| formula | symmetry | functional | remark | energy of mixing ΔE_mix (reference states: Bi2Se3 and Sb2Se3, both in space group R-3m) [meV per atom] |
|---|---|---|---|---|
| Bi2Sb4Se9 | P-1 | HSE12 | doubtful: it includes the strain energy of another functional's geometry | -5.162 |